Ge(111):H (1 H on each outermost Ge), recoil ejection of H from the surface, outward normal impulse on an outermost hydrogen atom bound to 1 surface germanium atom, 1.25 nm² simulation cell at 0 K by r2SCAN meta-GGA (remark: Bader's method divides the host's own bonds unreliably) -> average net atomic charge (Bader) per Ge atom bonded to it before the recoil is applied 0.28 e
Si0.5Ge0.5(100)-(2×1):H surface (initially one H per dimer atom) with HF added at a coverage of 1.6 nm⁻², recoil ejection of H from the surface, outward normal impulse on an outermost hydrogen atom bound to 1 surface germanium atom, 1.22 nm² simulation cell at 0 K by r2SCAN meta-GGA (remark: Bader's method divides the host's own bonds unreliably) -> average net atomic charge (Bader) per Ge atom bonded to it before the recoil is applied 0.22 e